Calculated properties

Task: estimate the r2SCAN result for trigonal CaPt₂O₆ (P3̄1m, No. 162).
Answer: Drude plasma frequency 1.20 eV, rms band velocity at the Fermi level 1.05 ×10⁵ m/s, product of electrical resistivity ρ and carrier mean free path λ 39.4 ×10⁻¹⁶ Ω m², min. plasma freq. 1.13 eV, ħω_p (max) 1.24 eV and ρλ product along the best axis 38.0 ×10⁻¹⁶ Ω m²

Task: estimate the r2SCAN+rVV10 result for hexagonal SrCuSb (P6₃/mmc, No. 194).
Answer: principal EFG component Vzz at the Sr site -0.94 ×10²¹ V/m², Sr-site field-gradient asymmetry parameter 0.00, magnitude of the Sr quadrupole coupling constant 6.92 MHz, highest zero-field quadrupole resonance frequency of the Sr nuclei 1.15 MHz, principal EFG component Vzz at the Cu site 8.37 ×10²¹ V/m² and Cu-site field-gradient asymmetry parameter 0.00

Q: What does r2SCAN+rVV10 give for triclinic Nb₃Te₅ (P1, No. 1)?
A: The Nb-4d N(EF) per eV per Nb atom is 0.62, the Te-5s N(EF) per eV per Te atom is 0.007 and the Te-5p N(EF) per eV per Te atom is 0.10.

Q: What does r2SCAN give for hexagonal Sc₃Pt₃CuGe₂ (P6̄2m, No. 189)?
A: The DOS at the Fermi level is 0.43 per eV per atom.

Task: estimate the HSE06 result for rhombohedral Rb₂CdZnCl₆ (R3̄, No. 148).
Answer: theoretical lowest direct bandgap 3.34 eV and theoretical band gap with SOC 3.33 eV

Q: What does r2SCAN+rVV10 give for YO (P-3m1)?
A: The me* in the ab plane is 0.89 mₑ and the electron mass parallel to the c-axis is 0.46 mₑ.

Q: What does r2SCAN give for Fe3SnGe2 (P6/mmm)?
A: The σ_abs/V for a small spherical nanoparticle in water at λ = 400–700 nm is 14 μm²/μm³ and the σ_abs/V for a small spherical nanoparticle in water at λ = 700–1350 nm is 5.0 μm²/μm³.

Task: estimate the r2SCAN result for orthorhombic lanthanum gallium oxide (Pnma, No. 62).
Answer: valence-band separation Ev1 − Ev2 0.00 eV

Q: What does r2SCAN+U shifted to the HSE06 gap give for monoclinic KNaFeO₃ (C2/c, No. 15)?
A: The theoretical E_onset − Eg is 0.05 eV, the direct optical absorption onset E_onset at 10 μm⁻¹ is 2.87 eV, the direct absorption coefficient at 589 nm is 0.00 per μm and the theoretical maximum power conversion efficiency of a 0.5 μm thick solar cell from direct absorption is 12.6 %.

Task: estimate the r2SCAN result for tetragonal Ba₂Pd₃AuGa₄ (P4̄m2, No. 115).
Answer: Re εr at 633 nm wavelength -12 and imaginary part of the dielectric constant at a wavelength of 633 nm 13

Task: estimate the r2SCAN result for rhombohedral Ba₂Pd₂Ag₁₅ (R3̄m, No. 166).
Answer: reflectivity (450 nm) 54 %, reflectivity (550 nm) 64 %, reflectivity (633 nm) 71 % and reflectivity (650 nm) 72 %

Q: What does r2SCAN give for trigonal RbK₃(SO₄)₂ (P3̄m1, No. 164)?
A: The average volume of rubidium atoms by Bader partitioning is 25.9 Å^3, the average volume of potassium atoms by Bader partitioning is 20.7 Å^3, the average volume of sulfur atoms by Bader partitioning is 3.6 Å^3 and the average volume of oxygen atoms by Bader partitioning is 17.8 Å^3.